Computed values

α-Sn, (001) biaxial strain, ε = +0.5% by PET-OMAD-S (machine-learned potential) → energy relative to the unstrained cell 0.292 meV/atom, mean in-plane stress, positive in tension 0.277 GPa
rock-salt AsY (Fm-3m) by GGA-PBEsol (remark: doubtful: differences from other cells or methods may come from unequal k-meshes, smearings or other settings) → mean linear thermal expansion coefficient at 300 K 10.09 10⁻⁶/K, mean Grüneisen parameter at 300 K 1.514